When ordered Sn0.5Ge0.5 [P63mc] is calculated with PW91 (remark: doubtful), the density of states within about 0.2 eV of the Fermi level is 0.031 states/eV per atom.